DFT results

We ran r2SCAN+rVV10//rev-vdW-DF2 on conversion of Hf(N(CH3)2)2(NH3)* to Hf(N(CH3)2)2* + NH3* on the Hf/N-terminated (100) facet of HfN (remark: the same calculation in rev-vdW-DF2 missed its lab check; only an estimate, as no saddle converged) and found that its activation barrier relative to the adsorbed reactant is 0.99 eV.
When a platinum-on-hafnium substitution (Pt_Hf) in HZO (space group No. 7) (polar orthorhombic phase, Hf and Zr in alternate (001) planes, charge +1, spin 1/2, about C1 symmetry, nucleus: Zr with 7 O at 2.01 to 2.38 Å, 2.38 Å from the atom with the most spin) is calculated with r2SCAN on HSE06 geometries (remark: not checked against measurements), the quadrupolar coupling constant of ⁹¹Zr is -44.4 MHz.
We ran r2SCAN+rVV10 on the etch step CH3F(g) → CH3 (on 1 Ru) + F (on 1 Ru) (CH3F breaking its C-F bond) on RuO2(110) at zero adsorbate coverage (periodic surface cell, 1.18 nm² in area) (remark: not checked against measurements; r2SCAN+rVV10's magnetism here may be an artefact) and found that its E_ads of the reactant prior to reaction (more negative = stronger binding) is -0.93 eV and its ΔE_rxn (separated reactants → product) is -0.97 eV.
We ran harmonic transition-state theory on RPBE//rev-vdW-DF2 on the elementary step NH3* ⟶ NH2* + H* on a Ru(10-15) surface precovered with trimethylenemethane, C(CH2)3, at 2.2 nm⁻² (1.35 nm² cell, tmm: trimethylenemethane) (remark: the layer rearranges into a lower form than its reference; the layer has a lower arrangement that the search missed; counts from the reactant's rearranged layer; the top may be too high, as its layer is in a higher form than the reactant's; the search may have missed a lower arrangement of the layer) and found that its base-10 logarithm of the forward reaction rate constant in s⁻¹ at 200 °C is 7.7, its base-10 logarithm of the forward reaction rate constant in s⁻¹ at 300 °C is 8.6 and its base-10 logarithm of the forward reaction rate constant in s⁻¹ at 400 °C is 9.3.
We ran rev-vdW-DF2 on the surface step (CH3)2NNH2* + O* → CH3N(CH2)NH2* + OH* on an Mo(110) slab carrying 10.7 preadsorbed O atoms per nm² (slab area 1.12 × 10⁻¹⁴ cm² per cell) (remark: this method missed its lab check on clean surfaces' barriers; the layer rearranges into a higher form than its reference, and a lower one may exist; the layer has a lower arrangement that the search missed) and found that its reaction barrier referenced to the separately adsorbed reactants is 2.06 eV.
When a Zn atom (bonded to 4 O; 3.05 Å from the defect) at interstitial H (charge +1; as a hydroxyl; nearest metals Zn at 2.4 Å, Zn at 2.5 Å, Zn at 2.7 Å, In at 2.8 Å and Zn at 3.0 Å) in a-InZnO (In:Zn = 1:3) is calculated with LAK on r2SCAN geometries (remark: such values missed their lab check; a learned potential made the glass), the electric quadrupole interaction constant C_Q(⁶⁷Zn) is -15.9 MHz.
We ran r2SCAN on a Zn atom (bonded to 4 O; 3.57 Å from the defect) at an O vacancy holding one H (charge -1; as H on metal; the missing O was bonded to 2 In and 1 Zn; nearest metals In at 1.7 Å, Zn at 1.8 Å, In at 2.6 Å, Zn at 2.8 Å and In at 3.0 Å) in amorphous In-Zn oxide (In:Zn = 1:5) (remark: not checked against measurements; a learned potential made the glass; it may ionize in a larger cell; metals trap two of the electrons, and in HSE06 such forms are almost never as stable as charge +1; without the cell's charged background, about 0.2 eV higher per unit of positive charge; with the core hole its sign may differ) and found that its initial-state Zn 1s binding energy relative to the average for zinc in the defect-free film is -0.12 eV and its initial-state contribution to the Zn 1s binding energy shift, referenced to the same atom with no defect present is -0.04 eV.
When an O atom (bonded to 1 In and 2 Ga at 1.84 to 2.10 Å) in a-InGaO (In:Ga = 2:1) (quenched sample no. 3, free of defects) is calculated with LAK on r2SCAN geometries (remark: such values missed their lab check; a learned potential made the glass), the C_Q (e²qQ/h) of ¹⁷O is 4.36 MHz.
When the gas-phase ion-pair formation e⁻ + Hf(GeH3)(NMe2)3 → Hf(NMe2)3⁺ + GeH3⁻ + e⁻ is calculated with B2GP-PLYP-D3(BJ)//ωB97X-D3(BJ) (remark: not checked against measurements), the Eth (thermochemical, 0 K) is 6.95 eV.
We ran DD-PBE0 on HSE06 geometries on a chromium-on-aluminum substitution (Cr_Al) in wurtzite aluminum nitride (charge -1, spin 2, about C3v symmetry, nucleus: N with 3 Al at 1.83 to 1.85 Å and 1 Cr at 2.07 Å, 2.07 Å from the atom with the most spin, mean of 3 alike) and found that its a_iso(¹⁴N) is -0.47 MHz, its dipolar hyperfine coupling T of ¹⁴N (A∥ = A_iso + 2T) is -0.37 MHz, its e²Qq/h (¹⁴N) is 0.42 MHz and its spin density integrated over the atom's Voronoi cell is 0.055 electrons.
We ran r2SCAN+rVV10 on a single Co adatom on two layers of pseudomorphic Ru on Ir(111) (remark: the added element's arrangement is assumed) and found that its d_min(adatom–Ru) at the lowest-energy adsorption site is 2.41 Å, its elevation above the unadsorbed surface's outermost atom at the energetically lowest site is 1.74 Å, its net atomic charge from Bader analysis at the most stable site is 0.19 e, its magnitude of the adatom's Hirshfeld magnetic moment (spin only) at the lowest-energy site is 2.19 μB and its E_hcp − E_fcc is -0.215 eV.
When an O atom (neighbours Ga at 1.83 Å (which has 4 O), In at 2.12 Å (4 O), In at 2.13 Å (4 O); 2.69 Å from the defect) at an O vacancy (charge 0; the missing O was bonded to 3 In; nearest metals In at 1.4 Å, In at 2.1 Å, In at 2.2 Å, Ga at 3.1 Å and Zn at 3.3 Å) in amorphous indium gallium zinc oxide with an atomic ratio of In:Ga:Zn = 2:3:1 (convolved with a 1 eV broadening function, energies calibrated on the observed peak of ZnO) is calculated with r2SCAN with half a core hole (remark: such values missed their lab check; a learned potential made the glass), the onset energy of the oxygen K-edge NEXAFS spectrum at the 0.25 Mb level is 531.01 eV, the O K-edge XAS centroid (528–548 eV) is 538.51 eV, the position of the 1st of 2 absorption peaks at the O K edge is 531.8 eV and the O K-edge NEXAFS peak energy (2nd peak out of 2) is 536.3 eV.